DFT results

ZnCoSi2O6 in Pbca, no. 61 | r2SCAN+U shifted to the HSE06 gap | refractive index in the long-wavelength limit 1.74 | electronic dielectric constant 3.02 | index of refraction at 589 nm 1.76 | long-wavelength birefringence 0.012 | birefringence at 589 nm 0.013 | Abbe coefficient 60